{"compound": "reaction MoH2Cp2* → MoHCp2* + H* on Mo(110) precovered with 4.6 H per nm²", "system": "surface cell area 1.75 nm²", "method": "RPBE//rev-vdW-DF2", "activation energy from the adsorbed reactant [eV]": 0.38, "transition-state level on the energy profile, with the gas-phase reactant as zero [eV]": -1.87}